WMoS3Te [Pm], sheet, 1 layer by r2SCAN+rVV10 (remark: doubtful) => E<sub>vac</sub> − E<sub>CBM</sub> 4.43 eV